{"formula": "diamond-cubic Ge", "case": "magnesium substitutional (Mg_Ge), at the measured lattice, charge -1, spin 1/2, about Cs symmetry, nucleus: Ge with 4 Ge at 2.45 Å, 3.89 Å from the atom with the most spin", "xc": "HSE06", "remark": "not fully relaxed; probably depends on the cell's size; sensitive to the k-mesh; the isotropic part lacks core polarization", "principal HFCC A(⁷³Ge), smallest in magnitude [MHz]": -0.86, "intermediate-magnitude principal value of the ⁷³Ge hyperfine tensor [MHz]": -0.91, "principal component of A(⁷³Ge) with the largest absolute value [MHz]": -6.75}